Computed values

Task: estimate the r²SCAN+rVV10, for its lowest face result for tetragonal Cd₄MnTe₅ (I4̄).
Answer: surface energy 0.40 J/m² and ionisation energy of the face 5.55 eV

Task: estimate the r²SCAN result for the (001) surface plane of tetragonal Sr₇Bi₃O₂ (I4/mmm).
Answer: surface energy 0.34 J/m²

Q: What does the study of doping limits (r²SCAN, against HSE06's band edges) give for rhombohedral ordered Mg₀.₈Zn₀.₂Se (R3m)?
A: The n-type doping limit below the conduction-band bottom is -0.21 eV.

Q: What does r²SCAN give for a dilute Si solute in Nb4GaC2 (Cmcm)?
A: The heat of solution of Si is -1.03 eV, the heat of solution of Si at saturation is 0.13 eV and the change of volume by one atom of Si is -2.0 Å³.

Task: estimate the r²SCAN result for orthorhombic Y₂Zn₃ (Immm).
Answer: volume 21.1 Å³ per atom

Q: What does LDA give for the (041) surface plane of orthorhombic TiTe₅ (Cmcm)?
A: The surface energy is 0.18 J/m².

Task: estimate the r²SCAN+rVV10 result for the (100) surface of In2GeSe4 (C2/m).
Answer: semilocal electron affinity 4.60 eV and semilocal ionisation energy 4.85 eV

Task: estimate the r²SCAN result for pseudobrookite-type Sc₂TiO₅.
Answer: shear modulus 70 GPa and Young's modulus 185 GPa

Q: What does r²SCAN give for SrPrCu2Ge2 (P-3m1)?
A: The bulk modulus is 71 GPa.

Task: estimate the r²SCAN result for Mo9NiSi6 (I-42m).
Answer: energy of the cheapest swap of two unlike atoms -0.42 eV

Task: estimate the r²SCAN+rVV10 result for orthorhombic Y₆Al₃O (Cmc2₁).
Answer: density 4.13 g/cm³, energy above competing phases 89 meV/atom, cohesive energy 4.88 eV/atom and states at Fermi level 0.68 per eV per atom

Task: estimate the rev-vdW-DF2 result for monoclinic SrPbO₂ (P2₁/m).
Answer: energy of formation -2.04 eV per atom

Task: estimate the r²SCAN result for tetragonal Ba₅Sb₂O₂ (P4/mmm).
Answer: volume 33.7 Å³ per atom

Task: estimate the HSE06 result for MgZnO2 (Pmc21).
Answer: complexity factor of the electrons in HSE06 1, electron mass in HSE06, in the lightest direction 0.31 mₑ, electron mass in HSE06, in the heaviest direction 0.33 mₑ, assured complexity factor of the electrons in HSE06 1, assured density-of-states mass of the electrons in HSE06 0.32 mₑ and least vertical distance from the electrons' band to the next, near its edge, in HSE06, up to 5 eV 4.13 eV

Measurements on CuGe2P3 (E1, F-43m) find an optical gap of 0.9 eV (powder, 300 K, diffuse reflection). Measurements on CuGe2P3 (phase not stated) find a band gap of 0.9 eV (298 K) and a density of 4.318 g/cm³.
Task: estimate the HSE06 result for CuGe2P3 (Cc).
Answer: computed least direct gap 1.07 eV, computed band gap with spin-orbit coupling 0.64 eV, density 4.34 g/cm³ and energy above competing phases -23 meV/atom

Q: What does RPA, on RPBE's structures give for the (101̄1) surface plane of hexagonal Li₄GaGe (P6/mmm)?
A: The adsorption energy of CO in the RPA is -0.52 eV.

Q: What does r²SCAN+rVV10 give for orthorhombic PrGaO₃ (Pnma)?
A: The energy of formation is -2.98 eV per atom.

Q: What does HSE06 give for Ag2MgSiSe4 (Pc)?
A: The computed band gap is 2.32 eV.

Q: What does HSE06 give for rhombohedral Bi₃SbTe₆ (R3m)?
A: The volume is 35.8 Å³ per atom.

Task: estimate the r²SCAN+rVV10 result for triclinic (CH₇N₄)(C₃H₂O₅N₅) (P1̄).
Answer: computed band gap 1.83 eV

Q: What does r²SCAN give for monoclinic Ca₂Mg(PO₄)₂ (P2₁/c)?
A: The density is 3.10 g/cm³, the energy above competing phases is 8 meV/atom and the cohesive energy is 5.76 eV/atom.

Task: estimate the r²SCAN+rVV10 result for the (102) surface plane of tetragonal ordered In₀.₅Al₀.₅Bi (I4̄2d).
Answer: surface energy 0.50 J/m²

Task: estimate the r²SCAN result for monoclinic LiTl₃O₂ (C2/m).
Answer: net moment 0.00 μB per atom

Task: estimate the r²SCAN result for a neutral vacancy on the Gd sublattice (VGd) in triclinic Gd₃CuO₆ (P1̄).
Answer: change of the net moment by a vacancy 6 μB